When Ge7C (P-43m) is calculated with GGA-PBEsol (remark: doubtful: it includes the strain energy of another functional's geometry), the mixing enthalpy (reference states: C and Ge, both in space group Fd-3m) is 312.2 meV per atom. When Ge3C5 (P-43m) is calculated with GGA-PBEsol (remark: doubtful: it includes the strain energy of another functional's geometry), the mixing enthalpy (reference states: C and Ge, both in space group Fd-3m) is 754.8 meV per atom. We ran GGA-PBE on GeC7 (P-43m) and found that its mixing enthalpy (reference states: C and Ge, both in space group Fd-3m) is 718.7 meV per atom. We ran GGA-PBE on 3C-germanium carbide and found that its mixing enthalpy (reference states: C and Ge, both in space group Fd-3m) is 371.8 meV per atom.